crystal	space group	method	result	measured
KAlSi$_{3}$O$_{8}$	P$\bar{1}$	r²SCAN shifted to the HSE06 gap	refractive index at long wavelengths 1.51; electronic permittivity 2.27; refractive index at 589 nm 1.52; birefringence at long wavelengths 0.006; birefringence at 589 nm 0.006; Abbe number 84	refractive index 1.526 (microcline, single crystal, at 589 nm, mean of principal indices), size of the birefringence 0.007 (microcline, at 589 nm)
KLuZnS3	Cmcm	r²SCAN shifted to the HSE06 gap	refractive index at long wavelengths 2.17; electronic permittivity 4.69; refractive index at 589 nm 2.25; birefringence at long wavelengths 0.105; birefringence at 589 nm 0.123; Abbe number 20	-
Ca$_{2}$MnNbO$_{6}$	P2$_{1}$/c	r²SCAN+U shifted to the HSE06 gap	refractive index at long wavelengths 2.20; electronic permittivity 4.83; refractive index at 589 nm 2.35; birefringence at long wavelengths 0.069; birefringence at 589 nm 0.156; onset of direct absorption at 1 per μm 2.35 eV	-
FeMoTe$_{2}$	P3m1	r²SCAN+rVV10 shifted to the HSE06 gap	refractive index at long wavelengths 4.69; electronic permittivity 22.0; refractive index at 589 nm 3.82; birefringence at long wavelengths 0.996; birefringence at 589 nm 0.485; onset of direct absorption at 1 per μm 0.68 eV	-